DFT results

A Zn atom (with a share of the trapped electrons; neighbours O at 2.06 and 2.08 Å; nearest metal Zn at 2.53 Å; 1.34 Å from the defect) at an O vacancy holding one H (charge -1; as H on metal; the missing O was bonded to 2 Ga and 2 Zn; nearest metals Zn at 1.3 Å, Zn at 1.6 Å, Ga at 2.3 Å, In at 2.8 Å and Ga at 3.2 Å) in amorphous InGaZnO4 (cooled at 3 K/ps) was studied in HSE06 on r2SCAN geometries (remark: such values missed their lab check; a learned potential made the glass; it may ionize in a larger cell; metals trap two of the electrons, and in HSE06 such forms are almost never as stable as charge +1; the sign means little, as η is near 1), where its ⁶⁷Zn quadrupolar coupling constant C_Q equals 23.4 MHz and its quadrupolar asymmetry parameter η_Q equals 0.97.